Computed values

Compound; Symmetry; Theory; λep⟨(ħω)²⟩ in r²SCAN, including any correction for spin–orbit coupling [meV²]; Allen–Dynes logarithmic average frequency [meV]
In3Te2; R-3m; Eliashberg theory (on r2SCAN's linear response, with PBEsol's spin-orbit correction); 46; 8.3
Al₂CuTi; P4/mmm; r²SCAN; 148; 23.2